Computed values

PBE+U gives tetragonal BiFe₂LiO₄ (space group P4/nmm) a volume of 14.0 Å³/atom.
CHGNet 0.3.0+D3(BJ) (machine-learned potential) predicts that trigonal PtTiRb₄Br₁₂ (space group P-3m1) has a volume of 30.6 Å³/atom.
HSE06@PBE gives a sheet of GeBiSbTe₄ a calculated band gap of 0.80 eV.
Measurements on Cu2O (Pn-3m) find a hole mass of 0.61 m_e. PBEsol+D3(BJ) predicts that Cu2O (space group Pn-3m) has a hole mass (harmonic mean over directions) of 0.316 m_e.